compound	symmetry	theory	remark	net spin moment [μ_B/atom]
perovskite ScVO3	-	r²SCAN+U+rVV10	-	0.00
orthorhombic SrCr10O15	Cmce, no. 64	DFT (r2SCAN)	-	0.00
LiZrVO4	Imma	r²SCAN+U+rVV10	-	0.00
SrMg2O3	Immm	DFT (r2SCAN)	-	0.00
spinel CoRh2O4	-	r²SCAN+U	-	0.00
rhombohedral Cu3ScSe3	R-3, no. 148	DFT (r2SCAN)	-	0.00
orthorhombic Fe5Ga2B2	Cmce, no. 64	DFT (r2SCAN)	-	0.00
monoclinic CoAuSe4	P2/m, no. 10	DFT (r2SCAN)	-	0.00
antiperovskite Ca3SnO	-	r²SCAN+rVV10	-	0.00
Cd2Sb2O7	C2/m	hybrid DFT (HSE06)	-	0.00
orthorhombic CaCoRu2B2	Cmmm, no. 65	DFT (r2SCAN)	the magnetic order is undecided	0.30
monoclinic Li3Fe(BO3)2	P21/c, no. 14	r²SCAN+U	-	0.00
rhombohedral ThUC2	R-3m, no. 166	DFT (r2SCAN)	the magnetic order is undecided	0.00
orthorhombic La3AlO6	Cmc21, no. 36	r²SCAN+U	-	0.00
Cu2HgGeSe3S	Cm	r²SCAN+rVV10	-	0.00
orthorhombic Sc3CoC4	Immm, no. 71	DFT (r2SCAN)	-	0.00